Computed values

Within HSE06+D3(BJ), a neutral native niobium interstitial in NbMo2ReS8 [Imm2] (24-atom host supercell) is found to have a calculated occupied-unoccupied gap of 0.000 eV.

A nitrogen substitutional on oxygen (site 1 of 8) in ordered TiTa0.5Nb0.5O4 [Cm] (sublattice concentration 1/32) was studied in MACE-MPA-0 (machine-learned potential), where its substitution energy equals 2.29 eV.

An indium substitutional on gallium in Y2Co4GaGe3 [P-4m2] (sublattice concentration 1/4) was studied in r2SCAN, where its average DOS within approximately ±0.4 eV of the Fermi level equals 0.725 states/eV per atom.

Within evGW@r²SCAN, a neutral indium-on-gallium antisite (site 2 of 2) in InGa3Al2N6 [C222] (24-atom host supercell) is found to have a calculated largest energy gap near the Fermi level of 3.244 eV and a calculated occupied-unoccupied gap of 3.244 eV.